Calculated properties

compound & symmetry & system & functional & result \\
\hline
GaAl4As5 & Imm2 & - & HSE06@PBE & computed bandgap 2.07 eV \\
Mg$_7$ZnO$_8$ & P2/m & at 3 GPa & GGA-PBE & length of lattice vector a 5.182 angstrom; b 2.994 angstrom; unit cell dimension c 9.924 angstrom; volumetric mass density 3.981 g/cm^3; average nearest-neighbor distance ⟨d$_{NN}$⟩ 2.107 angstrom; shortest Mg–X distance (X in the first shell) 2.096 angstrom \\
MnFePt$_2$ & I$\bar{4}$m2 & -0.5% uniaxial strain along [001] & RPBE & total magnetic moment per atom 0.13 μ_B/atom \\
tantalum(IV) selenide & - & two-dimensional structure & WC & density of electronic states g(E) within roughly 0.2 eV on either side of the Fermi level 0.585 states/eV per atom; average in-plane Young's modulus Y$_{2D}$ 80.30 N/m \\